First-principles data

| compound | symmetry | case | functional | remark | result |
|---|---|---|---|---|---|
| LaB₃O₆ | C2/c | electrons | r2SCAN with spin–orbit coupling | The electrons are so heavy that they may hop rather than move in bands, which the calculation assumes | thermopower at 900 K for a doping level of 1e+18 cm⁻³ -941 uV/K; thermopower at 900 K for a doping level of 1e+19 cm⁻³ -742 uV/K; thermopower at 900 K for a doping level of 1e+20 cm⁻³ -544 uV/K; thermopower at 900 K for a doping level of 1e+21 cm⁻³ -345 uV/K |
| L12 TaIr₃ | Pm3̄m | - | r2SCAN | - | average linear thermal expansion coefficient at 300 K 6.0 ppm/°C; mean coefficient of linear thermal expansion from 300 to 1000 K 6.3 ppm/°C; direction-averaged linear thermal expansivity at 300 K from a full quasi-harmonic calculation 6.3 ppm/°C; thermodynamic Gruneisen parameter (300 K) 2.33; thermal pressure coefficient at 300 K 6.3 MPa/K; zero-point volume expansion 0.20 % of volume |
| MgMo₂O₂(PO₄)₂ | P1 | - | r2SCAN+U | without LO-TO splitting | ω_max(Γ) 1125 cm^-1 |
| ZnSnSbAs | Cc | - | r2SCAN+rVV10 | - | rms displacement of Zn along the a axis at 298 K 0.120 angstrom; u_rms(Zn) along b at 298 K 0.121 angstrom; root-mean-square displacement of zinc along the c axis at 298 K 0.120 angstrom; rms displacement of Sn along the a axis at 298 K 0.105 angstrom; u_rms(Sn) along b at 298 K 0.106 angstrom; root-mean-square displacement of tin along the c axis at 298 K 0.104 angstrom |